1. wurtzite CoO(0001) with 5.7 bridging OH per nm² (a model of cobalt's native oxide), reaction [C2H3O2]* + MoCl5 → Cl* + [C2H3O2]MoCl4* at a full inhibitor layer of acetic acid (bound by AcOH + OH* → C2H3O2* + H2O; 5.7 per nm²), less one molecule per cell,, 1.40 nm² cell: HSE06-D3(BJ)//r²SCAN+rVV10 (remark: not checked against measurements; from a constrained structure, not a true saddle; its electronic state is in doubt) transition-state level, with the zero of energy at the separated reactants -0.30 eV, E_TS − E_IS, with the adsorbed state as initial state (IS) 0.47 eV
2. amorphous Al₂O₃ with 7.2 OH/nm², reaction O-H* + MoCl5 → O-MoCl4* + HCl at a full inhibitor layer of acetic acid (bound by AcOH + OH* → C2H3O2* + H2O; 5.4 per nm²), less one molecule per cell,, 1.11 nm² cell: r²SCAN+rVV10 (remark: not checked against measurements; a surface atom is drawn up, over an unknown barrier; one patch of a glass that a learned potential made; the reference layer relaxed to a lower form; the slab has a lower form; the top may be a constrained point on the way into the layer) transition-state level, with the zero of energy at the separated reactants 1.08 eV, shift of the transition-state energy by the inhibitor, inhibited less uninhibited surface, each at its best site 2.40 eV
3. a-Si₃N₄ with an areal density of 4.3 per nm² for NH₂ and 4.3 per nm² for NH, reaction [C4H8O]* + Mo(CO)6 → [C4H8O]Mo(CO)5* + CO at a full inhibitor layer of butanal (bound by butanal → C4H8O*; 0.9 per nm²), 1.16 nm² cell: ωB97M-V//r²SCAN+rVV10 (remark: not checked against measurements; a higher saddle may lie on the way; from a constrained structure, not a true saddle; its edge-sharing tetrahedra may be unusually reactive; one patch of a glass that a learned potential made; the slab has a lower form) transition-state level, with the zero of energy at the separated reactants 1.96 eV, E_TS − E_IS, with the adsorbed state as initial state (IS) 2.63 eV
4. P-doped silica glass (PSG, atomic P/Si = 1/8, Si₃₂P₄O₇₄ supercell), reaction P=O + NH3 → P(NH2)-OH of one molecule with one P=O bond, at one 1.46 Å bond picked as typical, with the attacked P bonded to O at 1.46, O at 1.55, O at 1.57 and O at 1.57 Å, and the double bond's O to 1 P: PBE0-D3(BJ) on r²SCAN+rVV10 geometries (remark: barely checked against measurements; the glass is a bond-switching model; probably about 0.2 eV too low, to judge by coupled cluster on molecules) relative TS energy ΔE_TS (w.r.t. the gas-phase reactant and guest-free glass) 1.49 eV
5. amorphous SiO₂ with 4.1 OH/nm², reaction O-H* + Mo(cht)(CO)3 → O-Mo(CO)3(cht·H)* (Mo(cht)(CO)3 = tricarbonyl(cycloheptatriene)molybdenum) at a full inhibitor layer of (dimethylamino)trimethylsilane (bound by SiMe3(NMe2) + H* → SiC3H9* + C2H7N; 2.8 per nm²), less one molecule per cell,, 1.45 nm² cell: r²SCAN+rVV10 (remark: not checked against measurements; from a constrained structure, not a true saddle; one patch of a glass that a learned potential made; the slab has a lower form) transition-state level, with the zero of energy at the separated reactants 0.68 eV, E_TS − E_IS, with the adsorbed state as initial state (IS) 1.44 eV, shift of the transition-state energy by the inhibitor, inhibited less uninhibited surface, each at its best site 0.63 eV
6. amorphous carbon-doped silicon oxide (SiCOH) with a methyl/Si molar ratio of two thirds (represented by Si₂₇C₁₈O₄₅H₅₄), reaction Si-CH3 + H2 → Si-H + CH4 of one molecule with one Si-CH3 bond, at one 1.84 Å bond picked as typical, with the attacked Si bonded to 3 O and 1 C, and the leaving C to 3 H and 1 Si at angles of 110°, 110° and 111° to the bond: r²SCAN+rVV10 (remark: barely checked against measurements; the glass is a bond-switching model; other bonds change too; probably about 0.2 eV too low, to judge by coupled cluster on molecules) relative TS energy ΔE_TS (w.r.t. the gas-phase reactant and guest-free glass) 2.95 eV, activation barrier ΔE‡ referenced to the molecule's most stable precursor state at the bond 3.07 eV
7. Si(111), with one H on each top Si atom, etch step (*Si)GeBr3 + H(g) → *Si• + GeHBr3(g) (H• breaking the last Ge-Si back bond, from the Ge side), 1.15 nm² cell: rev-vdW-DF2//r²SCAN+rVV10 (remark: r2SCAN+rVV10 missed its lab check on barriers; semilocal DFT tends to lower or remove radicals' barriers; the saddle covers only a later part of the step) relative energy of the transition state, with the separated reactants as zero -0.37 eV
8. clean TiN(100), reaction [C2H3O2]* + MoF6 → F* + [C2H3O2]MoF5* at a full inhibitor layer of acetic acid (bound by AcOH → C2H3O2* + ½ H2; 5.6 per nm²), 1.78 nm² cell: optB88-vdW//r²SCAN+rVV10 (remark: not checked against measurements; from a constrained structure, not a true saddle) transition-state level, with the zero of energy at the separated reactants -0.81 eV